First-principles data

Crystal & Symmetry & Method & Mean distance from Rb to its nearest neighbour [Å] \\
\hline
monoclinic Rb4Cs2OTe2 & C2/m, no. 12 & r2SCAN & 2.772 \\